r2SCAN+rVV10 predicts that C5H6O4S3 in C2/c has an electron effective mass of 2.70 m_e.
r2SCAN predicts that CaZnTeO5 in C2/c has an electron effective mass of 0.39 m_e.
r2SCAN predicts that CaPu4O12 in C2/m has an electron effective mass of 7.50 m_e.
r2SCAN+rVV10 gives PaS2Br2 in C2/m an electron effective mass of 2.90 m_e.
r2SCAN+rVV10 predicts that CaMgBr4 in C2/m has an electron effective mass of 0.40 m_e.
r2SCAN+U predicts that β-iron(II) molybdate has an electron effective mass of 5.30 m_e.
r2SCAN gives CsZnRhF6 in Imma an electron effective mass of 2.70 m_e.
r2SCAN+rVV10 gives Y4Te2SeS4 in C2/m an electron effective mass of 0.58 m_e.
r2SCAN+rVV10 gives C9H9BrN2O4 in P-1 an electron effective mass of 9.50 m_e.
r2SCAN+rVV10 gives alumohydrocalcite (CaAl2(CO3)2(OH)4·4H2O) an electron effective mass of 0.70 m_e.
r2SCAN+rVV10 predicts that Rb4CdSb2 in R-3m has an electron effective mass of 0.26 m_e.
r2SCAN+U gives Mg2WMoO6 in P21/c an electron effective mass of 1.60 m_e.
r2SCAN+rVV10 predicts that La3GaSe6 in Cmc21 has an electron effective mass of 0.97 m_e.
r2SCAN gives Ba2PN3 in Cmcm an electron effective mass of 0.68 m_e.
r2SCAN+rVV10 predicts that BiMnSe2Br in C2/m has an electron effective mass of 0.39 m_e.
r2SCAN+U predicts that Rb2MnTeO6 in P-31c has an electron effective mass of 12.00 m_e.